Calculated properties

## dried amorphous SiO2 substrate with exposed, strained silicon sites and 1.4 × 10¹⁴ free OH groups per cm², Si atom (in C4H13N2Si; bonded to H and 2 N, and to O of the surface) of reacted SiH(NMe2)3 (split into C4H13N2Si (on O) and C2H6N (on Si)), areal coverage of 0.69 per square nanometer
r2SCAN+rVV10 results
remark: one small patch, and a learned potential made the glass; the surface is metastable, as it has a lower form; other products may be lower
bond length Si-H: 1.48 Å
shortest bond length Si-N: 1.71 Å
longest bond length Si-N: 1.74 Å
bond length Si-O (to the surface): 1.64 Å
height above the adsorbate-free surface's top heavy atom: 0.6 Å

## dimerized Si(100) (2×1) with a monolayer of H, one on each dimer atom, surface Si atom (bonded to H and 2 Si, and to Cl of the adsorbate; 0.1 Å above the adsorbate-free surface's top heavy atom) beside reacted PCl3 (split into Cl2P (on Si) and Cl (on Si)), areal coverage of 0.85 per square nanometer
r2SCAN+rVV10 results
remark: other products may be lower
bond length Si-H: 1.49 Å
bond length Si-Si: 2.34 Å
bond length Si-Cl (to the adsorbate): 2.07 Å